Simulation summary

We ran HLE17 on SrYF5 [P-1] (remark: doubtful) and found that its electron effective mass m* is 2.54 mₑ.

We ran HSE06 on InAl3P4 [Pmm2] and found that its volume is 21.7 A^3/atom.

When ordered Hf<sub>0.25</sub>Zr<sub>0.75</sub>C [I4/mmm] is calculated with SG4, the formation energy is -0.95 eV per atom.

When PtSeTe [C2/m] (+2.25% shear strain between [010] and [001]) is calculated with r²SCAN+SOC, the density of states within about 0.2 eV of the Fermi energy is 0.344 states/eV per atom.

When Sc<sub>2</sub>Cu<sub>2</sub>S<sub>3</sub>Te [C2] is calculated with HISS, the hole effective mass m<sub>h</sub>* harmonically averaged over directions is 0.336 mₑ.

We ran PBEsol on CuSr<sub>2</sub>O<sub>2</sub>Br [R-3m] (remark: without LO-TO splitting) and found that its ω<sub>max</sub>(Γ) is 645 cm^-1.

We ran LDA on Ti<sub>2</sub>HgZnO<sub>6</sub> [R3] (-1.2% uniaxial strain along [0001]) and found that its calculated smallest valence-to-conduction band gap at the same k-point is 2.602 eV.

When CdAg<sub>2</sub>SiSeTe<sub>3</sub> [Cm] is calculated with HISS, the calculated smallest valence-to-conduction band gap at the same k-point is 1.480 eV, the Hill-averaged shear modulus G<sub>H</sub> is 16.55 GPa, the E<sub>VRH</sub> is 44.41 GPa, the Hill-averaged Poisson ratio is 0.341, the longitudinal sound velocity v<sub>l</sub> (polycrystalline) is 3.474 km s⁻¹ and the v<sub>t</sub> (polycrystal) is 1.705 km s⁻¹.

When ZrHfNaN<sub>3</sub> [C2/m] is calculated with r2SCAN, the formation energy is -1.63 eV per atom.

We ran PBEsol on TaNbCo2Si2 [P-4m2] (-0.75% biaxial strain in the (001) plane) (remark: doubtful) and found that its one-third of the trace of the high-frequency dielectric tensor is 20.93 and its mean long-wavelength refractive index is 4.575.

We ran PBEsol on Y<sub>2</sub>LiC<sub>3</sub>O<sub>9</sub>F [P-6m2] and found that its K<sub>0</sub> is 115 GPa.

We ran HSE06 on Au<sub>2</sub>Cs<sub>6</sub>IBr<sub>3</sub> [C2] and found that its density is 4.140 g/cm^3, its mean nearest-neighbour distance is 3.677 angstrom, its lattice constant a is 9.146 angstrom, its lattice parameter b is 15.86 angstrom, its c-axis lattice parameter is 9.139 angstrom and its conventional-cell β is 109.5 °.

When TiSi2-type titanium digermanide (-1% biaxial strain in the (001) plane) is calculated with PBEsol+DMFT, the largest long-lived d-shell local moment in the paramagnetic state is 0.078 Bohr magnetons, the max. instantaneous d moment is 1.639 Bohr magnetons and the quasiparticle mass enhancement is 1.112.

When CdCaBaS<sub>3</sub> [Cmcm] is calculated with r2SCAN, the hole effective mass m<sub>h</sub>* harmonically averaged over directions is 0.704 mₑ and the maximum phonon frequency at Γ (simulation cell) is 307.8 cm^-1.

We ran PBEsol on SnVO<sub>4</sub> [I4<sub>1</sub>md] and found that its formation energy is -2.01 eV per atom.

We ran rVV10 on ordered Zr<sub>1.5</sub>Ti<sub>1.5</sub>Te<sub>2</sub> [Amm2] (+2% uniaxial strain along [100]) (remark: without LO-TO splitting) and found that its ω<sub>max</sub>(Γ) is 235 cm^-1.

When PbSnLi<sub>2</sub>Se<sub>3</sub> [Cm] is calculated with optB88-vdW, the volume is 25.9 A^3/atom.

We ran r²SCAN+rVV10 on 2H-tantalum(IV) telluride [P6<sub>3</sub>/mmc] (remark: doubtful) and found that its c-axis lattice parameter is 13.78 angstrom.

We ran r2SCAN on B<sub>2</sub>NP [P-4m2] (-2% biaxial strain in the (001) plane) and found that its calculated E<sub>g</sub> is 0.69 eV.

When HgCdK<sub>2</sub>Sb<sub>2</sub> [P-6m2] is calculated with r2SCAN, the calculated E<sub>g</sub> is 0.00 eV.

We ran r2SCAN on Sc3Au [Pm-3n] and found that its density is 6.608 g/cm^3, its mean nearest-neighbour distance is 2.833 angstrom, its lattice constant a is 5.504 angstrom and its ⟨d⟩ from the Sc site to its 14 NNs is 3.198 angstrom.

When Cd<sub>2</sub>OSe [P3m1] (at 1 GPa) is calculated with rev-vdW-DF2, the min. optical phonon freq. at Γ (imag. as negative) is 34.51 cm^-1.

We ran PBEsol on Cu<sub>2</sub>MgSrAs<sub>2</sub> [P-3m1] and found that its elastic constant C<sub>44</sub> is 31.69 GPa, its Hill-averaged Poisson ratio is 0.280, its longitudinal sound velocity v<sub>l</sub> (polycrystalline) is 4.545 km s⁻¹, its v<sub>t</sub> (polycrystal) is 2.511 km s⁻¹ and its Debye temperature from elastic constants is 314.4 K.

We ran r2SCAN on GaInW<sub>2</sub>O<sub>8</sub> [Imm2] (at 6 GPa) and found that its maximum distance from O to its first-shell neighbors is 2.163 angstrom and its volume change is -2.536 %.